How well do first-principles methods describe LuAu2 (I4/mmm)?

Lattice constant a. Calculations give 3.618 Å with GGA-PBEsol, 3.653 Å with r²SCAN, 3.626 Å with r2SCAN+D3, 3.657 Å with PBE0, 3.779 Å with BLYP, 3.66 Å with HSE, 3.605 Å with revPBE+D3, 3.732 Å with B3LYP, 3.585 Å with HSE06+D3, 3.705 Å with rVV10, 3.627 Å with r2SCAN+rVV10, 3.578 Å with LDA, 3.62 Å with vdW-DF-cx and 3.687 Å with GGA-PBE. In the lab it is 3.623 Å (MoSi2 type).

Lattice constant c. Calculations give 8.814 Å with SCAN, 8.914 Å with r²SCAN, 8.872 Å with r2SCAN+rVV10, 8.938 Å with r2SCANh, 9.09 Å with BEEF-vdW, 8.948 Å with HSE, 8.982 Å with GGA-PBE, 8.843 Å with GGA-PBEsol, 8.753 Å with LDA, 8.869 Å with vdW-DF-cx, 8.858 Å with AM05, 9.231 Å with vdW-DF2, 8.917 Å with rev-vdW-DF2 and 8.989 Å with PBE0. Measurements give 8.875 Å (MoSi2 type).